PET-OMat-S (machine-learned potential) gives Ga5PAs4 (R3m) an enthalpy of formation of -0.34 eV atom⁻¹.
HSE06@PBE predicts that K1 Lu1 Se1 Te1 (Pmm2) has a calculated electronic band gap of 2.50 eV.
DFT-PBE gives Al2 Ga1 (P-3m1) (+3% axial strain in the [0001] direction) a density of states within about 0.2 eV of the Fermi energy of 0.385 states/eV per atom, a mean Fermi speed of 14.29 10⁵ m/s, a ΔE vs. the undeformed cell of 5.847 meV per atom and a uniaxial tensile stress (negative in compression) of 3.266 GPa.
EAM (force field) gives Ti1 W2 (Cmmm) a cell volume per atom of 16.4 Å³ per atom.